According to PBEsol on HSE06 geometries, a complex of a substitutional N impurity at the O site and a Na interstitial defect in low quartz (silica) (charge +1, spin 1/2, about C1 symmetry, nucleus: O with 2 Si at 1.60 to 1.61 Å, 2.69 Å from the atom with the most spin) has a ¹⁷O A_iso of -1.16 MHz, an anisotropic part b of the ¹⁷O hyperfine interaction (A∥ = a_iso + 2b) of -5.79 MHz, a ¹⁷O NQCC of -4.94 MHz and an integrated spin magnetization in the atom's Voronoi volume of 0.033 electrons. According to r2SCAN+rVV10 on rev-vdW-DF2 geometries, an ordered monolayer of the thiol C12H10S (R-SH → RS* + H*, R = biphenyl-4-yl, H* on a surface anion) on clean (10-10) facet of GaN (packing density 4.06 molecules/nm², 2 per supercell) (remark: this kind of calculation missed its lab check; such changes were mostly too negative) has a coating-induced vacuum level shift without band bending of -0.62 eV.